Calculated properties

* TiNi [I4/mmm]: r²SCAN E_f -0.35 eV atom⁻¹ [expt.: TiNi (B2, Pm-3m): formation enthalpy -68 kJ/mol]
* Mn2NiPdAs2 [P4/nmm]: r²SCAN E_f -0.40 eV atom⁻¹
* Mg2FeRh3S8 [R3m]: r²SCAN E_f -0.84 eV atom⁻¹
* LuAgF4 [Cm]: HSE E_f -3.17 eV atom⁻¹
* SrMn(AsO4)2 [P-3]: r2SCAN+U E_f -1.93 eV atom⁻¹
* Li3YP2 [P-3m1]: r²SCAN E_f -1.16 eV atom⁻¹
* Lu2HgF8 [Cmcm]: HSE E_f -3.44 eV atom⁻¹
* perovskite NaMnF3: r2SCAN+U+rVV10 E_f -2.97 eV atom⁻¹
* CsLuCdTe3 [Cmcm]: HSE E_f -1.23 eV atom⁻¹
* RbPbBr3 [Pnma]: r²SCAN E_f -1.47 eV atom⁻¹
* Li2ZnO2 [P2_1/m]: r²SCAN E_f -1.76 eV atom⁻¹
* MoFeNi6 [P-6m2]: r²SCAN E_f -0.02 eV atom⁻¹
* TaMoN [P4/nmm]: r²SCAN E_f -0.89 eV atom⁻¹
* CsSnAs [P6_3mc]: optB86b-vdW E_f -0.45 eV atom⁻¹
* LiCrO(SO4) [P-1]: r2SCAN+U E_f -1.93 eV atom⁻¹
* Rb3Au2Br [I4/mmm]: r2SCAN+rVV10 E_f -0.76 eV atom⁻¹
* Cu3AuBe2 [C222_1]: r²SCAN E_f -0.07 eV atom⁻¹
* C5H10PN [P1]: r2SCAN+D4 E_f -0.07 eV atom⁻¹
* AgPdMoCl6 [P2_12_12]: r2SCAN+U+rVV10 E_f -0.87 eV atom⁻¹
* Sr2CuF6 [P21]: GGA-PBEsol E_f -3.12 eV atom⁻¹
* CrO(SO4) [C2/c]: r2SCAN+rVV10 E_f -1.72 eV atom⁻¹
* La2PI [R-3m]: r2SCAN+rVV10 E_f -1.69 eV atom⁻¹
* LiFeP [P4/nmm]: GGA-PBE E_f -0.67 eV atom⁻¹
* AlAs: HSE E_f -0.61 eV atom⁻¹ [expt.: formation enthalpy -116.3 kJ/mol (zincblende, 300 K)]